{"formula": "HfTaAl3C4", "sg": "P-6m2, no. 187", "case": "+1.6% [1-100] uniaxial strain", "xc": "DFT-PBEsol", "mean transverse strain [%]": -0.406}
{"formula": "InAl2P2N", "sg": "P3m1, no. 156", "xc": "PET-MAD-S 1.6 (machine-learned potential)", "volume [Å³ per atom]": 18.6}
{"formula": "La2Sc2InGa2N7", "sg": "Imm2, no. 44", "xc": "DFT-PBEsol", "hole mass (harmonic mean over directions) [m_e]": 0.786}
{"formula": "BaAg2ZrTe4", "sg": "Cmm2, no. 35", "xc": "PET-OMAD-S (machine-learned potential)", "remark": "without LO-TO splitting", "highest zone-center phonon frequency [cm⁻¹]": 240}
{"formula": "Hg2SSe", "sg": "R-3m, no. 166", "xc": "DFT-PBE", "bulk modulus [GPa]": 61}
{"formula": "Ga5InN6", "sg": "R3", "xc": "GFN1-xTB (tight binding)", "remark": "without LO-TO splitting", "highest zone-center phonon frequency [cm⁻¹]": 476}
{"formula": "In2CO", "sg": "P-6m2, no. 187", "xc": "DFT-PBE", "density of states within about 0.2 eV of the Fermi level [states/eV per atom]": 0.134}
{"formula": "H4MgO2BrCl", "sg": "Cm", "case": "on the lattice of H4MnO2BrCl", "xc": "DFT-PBE", "mean distance to the nearest neighbour [Å]": 1.412, "mean distance from the Mg site to its 2 nearest neighbours [Å]": 2.056}
{"formula": "Ru3IrO8", "sg": "C2/m, no. 12", "case": "under biaxial strain of +0.75% in the (001) plane", "xc": "MACE-MPA-0 (machine-learned potential)", "energy relative to the unstrained cell [meV/atom]": 0.957, "mean in-plane stress, positive in tension [GPa]": 1.871}
{"formula": "YAlGe", "sg": "Cmcm, no. 63", "xc": "DFT (LDA)", "density of states within about 0.2 eV of the Fermi level [states/eV per atom]": 0.267}
{"formula": "Cd6P3As", "sg": "R-3m, no. 166", "xc": "PET-OMat-S (machine-learned potential)", "formation energy [eV per atom]": 0.11}
{"formula": "InGa3Se2S2", "sg": "P3m1", "xc": "PBE+D3(BJ)", "volume [Å³ per atom]": 24.3}